DFT results

We ran HISS on an O vacancy near the interface of SiO2 on the polar faces of GaN (5.9 Å into the amorphous SiO2 from interface 2, the N face, (000-1), of GaN against SiO2, at a site bonded to 2 Si) (remark: one site in one model; shallow levels aren't counted; includes a wider rearrangement of the stack) and found that its preferred charge state in the p-type limit (Fermi level at the GaN VBM) is 2 e and its equilibrium charge state with EF at the conduction band edge of GaN is 0.00 e.

We ran HSE on an N dangling bond (backed by three Ga) near the interface of Al2O3 on GaN(0001) (1.2 Å into the GaN from interface 2, the N face, (000-1), of GaN against Al2O3) (remark: one site in one model; shallow levels aren't counted) and found that its preferred charge state in the p-type limit (Fermi level at the GaN VBM) is 0.00 e and its equilibrium charge state with EF at the conduction band edge of GaN is -1 e.